amorphous As-Se-Sb-Si (30 at.% Se, 17 at.% Sb and 9 at.% Si, balance As) was studied in r2SCAN+rVV10 (remark: a learned potential made the glass; this method failed its lab check; its conductivities tend to be low), where its κAF(300 K) equals 0.148 W/(m·K) and its α(300 K) equals 0.107 mm²/s.
amorphous silicon calcium oxide (Ca/(Si+Ca) = 0.43) was studied in r2SCAN+rVV10 (remark: a learned potential made the glass; this method failed its lab check; its conductivities tend to be low), where its κAF(300 K) equals 0.816 W/(m·K) and its α(300 K) equals 0.413 mm²/s.